Calculated properties

r2SCAN+DMFT at 600 K, paramagnetic run on alpha-Cu3V2O8 in P-1, double counting: following, kelvin: 600 finished: largest PM-state long-lived site magnetic moment along one axis calculated with DMFT = 0.84 μ_B, largest equal-time local moment ⟨m_z²⟩^(1/2) from dynamical mean-field theory (DMFT) = 0.94 μ_B